First-principles data

According to DD-RSH-CAM, a Sr dopant on an In site in InAs (remark: this method missed its lab check) has a lowest stable defect charge state of -1 e.
At the HSE06 ΔSCF on r2SCAN+rVV10 geometries level, a surface Si atom (bonded to 4 O; 1.4 Å below the surface's top heavy atom; one of 4 alike) of (101) face of alpha-cristobalite SiO2 carrying 4.9 hydroxyls per square nanometre as single silanols (remark: its lab check passed, but had no case like this) shows a Si 2p3/2 binding energy (referenced to the vacuum level, calibrated to one measured line) of 108.79 eV and a Si 2p3/2 chemical shift referenced to the substrate's own Si 2p3/2 line of 0.10 eV.